- NaLiCuF₆ (space group No. 149), (112̄0) surface plane, 10.1 Å thick film: DFT-PBEsol (remark: doubtful: this method may have relaxed the cell to another structure than the given one) E_surf 0.49 J/m2
- Pu₂Pd₂In (space group No. 127), (1 0 0) surface plane, 11.1 Å thick film: PBEsol+SOC (remark: not the ground state) E_surf 1.47 J/m2